Computed values

Within an optimally tuned hybrid (PBE-based, with a spin-orbit correction), Li₂SrSnSe₄ (space group I-42m) is found to have a calculated direct–fundamental bandgap difference (optimally tuned hybrid functional) of 0.00 eV.

Within an optimally tuned hybrid (PBE-based), KB₅O₇(OH)₂·H₂O (space group P2₁/c) is found to have a calculated direct–fundamental bandgap difference (optimally tuned hybrid functional) of 0.00 eV, a tuned SR EXX fraction of 40.0 % and a Wannier function spread (tuning orbital) of 0.81 Å².

Tl₂HgO₂ (space group C2/m) was studied in an optimally tuned hybrid (PBE-based, with a spin-orbit correction), where its calculated direct–fundamental bandgap difference (optimally tuned hybrid functional) equals 0.42 eV.

Within an optimally tuned hybrid (PBE-based, with a spin-orbit correction), BaPb₂F₆ (space group P-6) is found to have a calculated direct–fundamental bandgap difference (optimally tuned hybrid functional) of 0.26 eV.

thallium indium diselenide (space group I-4m2) was studied in an optimally tuned hybrid (PBE-based, with a spin-orbit correction), where its calculated direct–fundamental bandgap difference (optimally tuned hybrid functional) equals 0.33 eV.

trirutile-type LiNbMoO₆ was studied in an optimally tuned hybrid (PBE-based, with a spin-orbit correction), where its calculated direct–fundamental bandgap difference (optimally tuned hybrid functional) equals 0.09 eV.

Cd2PtO4 (space group Pbam) was studied in an optimally tuned hybrid (PBE-based, with a spin-orbit correction), where its calculated direct–fundamental bandgap difference (optimally tuned hybrid functional) equals 0.10 eV.

elpasolite cesium sodium bismuth chloride was studied in an optimally tuned hybrid (PBE-based, with a spin-orbit correction), where its calculated direct–fundamental bandgap difference (optimally tuned hybrid functional) equals 0.34 eV.

Within an optimally tuned hybrid (PBE-based, with a spin-orbit correction), Cs₂MgBrCl₃ (space group Pnma) is found to have a calculated direct–fundamental bandgap difference (optimally tuned hybrid functional) of 0.00 eV.

Na2S4O6·2H2O (space group C2) was studied in an optimally tuned hybrid (PBE-based), where its calculated direct–fundamental bandgap difference (optimally tuned hybrid functional) equals 0.00 eV, its tuned SR EXX fraction equals 33.5 % and its Wannier function spread (tuning orbital) equals 2.07 Å².

orthorhombic strontium stannate (space group Pnma) was studied in an optimally tuned hybrid (PBE-based, with a spin-orbit correction), where its calculated direct–fundamental bandgap difference (optimally tuned hybrid functional) equals 0.04 eV.

Rb₃YO₃ (space group C2/m) was studied in an optimally tuned hybrid (PBE-based, with a spin-orbit correction), where its calculated direct–fundamental bandgap difference (optimally tuned hybrid functional) equals 0.00 eV.